DFT results

| Compound | Case | Functional | Remark | Result |
|---|---|---|---|---|
| isolated slab with 6 metal-atom layers built from bulk P21/c Hf0.5Zr0.5O2 in the (001) orientation | Hf and Zr in alternate planes, 2×1 cell, bare, doped with 1 Ca for Hf and 1 O vacancy per 53 Å² cell, dopants in the middle layers | r2SCAN+rVV10 | not checked against measurements; its sign can depend on which middle layer the dopants took | change in vacuum level difference upon doping (initially higher-E_vac face minus initially lower-E_vac face) 0.36 eV |
| unsupported (111) nanosheet comprising 6 cationic layers of orthorhombic Pca21-Hf0.5Zr0.5O2 | polar axis c, Hf and Zr in alternate planes, with 1 × (OH⁻ added on the positive face and H⁺ added on the negative face), doped with 2 N for O and 1 O vacancy per 45 Å² cell, dopants in the outermost cation layer at the polarization's negative face | LDA on r2SCAN+rVV10 geometries | not checked against measurements; includes a lasting rearrangement of the host; sensitive to the arrangement of H | doping-induced shift of the vacuum level at the positive polar face relative to that at the negative polar face -0.26 eV |
| free-standing Hf0.5Zr0.5O2 slab (parent phase: tetragonal P42/nmc, orientation: (101), cation layers: 6) | indexed on a 3.6 × 3.6 × 5.2 Å cell, Hf and Zr in alternate planes, with 2 H2O taken up on each face, doped with 1 Si for Hf per 45 Å² cell, dopants in the outermost cation layer at the face with the higher vacuum level before doping | PBEsol on r2SCAN+rVV10 geometries | not checked against measurements; sensitive to the arrangement of H | change in vacuum level difference upon doping (initially higher-E_vac face minus initially lower-E_vac face) -0.20 eV |